Crystal	Symmetry	System	Theory	Strain energy [meV per atom]	Half-trace of the in-plane stress tensor (compression negative) [GPa]
φ-AgIn₂	I4/mcm	-1% equibiaxial strain in (001)	PET-MAD-S 1.6 (machine-learned potential)	1.049	-0.731